First-principles data

At the RPBE ΔSCF on r2SCAN+rVV10 geometries level, a surface Ti atom (bonded to 8 Si, and to Cl of the adsorbate; 0.1 Å above the adsorbate-free surface's top heavy atom; one of 3 alike) beside reacted WCl6 (split into Cl3W (on Si and Ti) and 3 × Cl (on Ti)) on clean (001) face of TiSi2 in the C54 structure (adsorbate coverage of 0.64 per nm²) (remark: its lab check passed, but had no case like this; the thin slab distorts; the surface is metastable, as it has a lower form; its calibration, in a metal, may not carry over; other products may be lower) shows a Ti 2p3/2 core-level binding energy (CLBE, Fermi-level reference, aligned to one measured peak) of 454.22 eV.
According to r2SCAN ΔSCF on r2SCAN+rVV10 geometries, a surface Ti atom (bonded to 5 O, and to F of the adsorbate; 1.7 Å below the adsorbate-free surface's top heavy atom; Ti-O 1.75 to 2.14 Å, Ti-adsorbate F 2.03 Å) beside intact adsorbed MoF6 on hydroxylated anatase TiO2(001) surface (4.7 terminal OH/nm²) (adsorbate coverage of 0.78 per nm²) (remark: its lab check passed, but had no case like this; the real surface's full reconstruction is left out; its calibration, in a metal, may not carry over; at best metastable, as a reacted form is lower; less sure for a transition metal in a compound) has a Ti 2p3/2 binding energy (referenced to the vacuum level of the adsorbate-free surface, calibrated to one measured line) of 463.54 eV.